## Cu3Au-type Ni3In, Ru dopant on an In site (Ru_In), 12.5% Ru
optB86b-vdW results
density of states within about 0.4 eV of the Fermi level: 1.176 states/eV per atom
net spin moment of the cell: 0.012 μB
largest spin moment on one atom: 0.001 μB

## orthorhombic TiNiSi, neutral Ni antisite on the Ti site (Ni_Ti), 24-atom cell, from the pure elements
MACE-MPA-0 (machine-learned potential) results
defect formation energy: 1.58 eV

## (010)-oriented Cd3S2Te surface (Fdd2, no. 43), 12.8 Å film
Stillinger-Weber (force field) results
surface energy: 0.74 J/m2

## ScAgGa (P-6m2)
r2SCAN+SOC results
density of states within about 0.4 eV of the Fermi level: 0.600 states/eV per atom

## titanium tin oxide (Ti6Sn2O) (Fm-3m, no. 225), (111) facet, 14.3 Å film
PBEsol+DMFT results
largest lasting moment of a d shell in the paramagnet: 0.537 μB
largest instantaneous moment of a d shell: 1.728 μB
mass enhancement of the quasiparticles: 1.437

## RhAs2 (P21/c), (001) surface, 11.2 Å film
PBEsol results
work function: 4.80 eV

## potassium nickel rhodium chloride (KNiRhCl6) (P312, no. 149), neutral Cl monovacancy (V_Cl), 27-atom cell
r2SCAN results
remark: doubtful: the moment doesn't fit the electron count, so bands are partly filled on this k-mesh
calculated widest gap near the Fermi level: 0.971 eV
calculated gap between filled and empty levels: 0.000 eV

## B2 NiAl (Pm-3m)
LDA results
density of states within about 0.4 eV of the Fermi level: 0.435 states/eV per atom

## GeBi3O7 (C2221, no. 20)
PBEsol results
volume: 13.6 Å³/atom

## cadmium mercury telluride (Cd4HgTe5) (I-4m2, no. 119)
Stillinger-Weber (force field) results
remark: without LO-TO splitting
top optical phonon: 202 cm-1

## tin molybdenum oxide (SnMoO4) (I41md, no. 109)
r2SCAN results
remark: not the ground state; doubtful: it includes the strain energy of another functional's geometry
energy of formation: -1.95 eV/atom

## intermetallic V2W3Sn (Cmmm, no. 65)
r2SCAN results
energy of formation: 0.22 eV/atom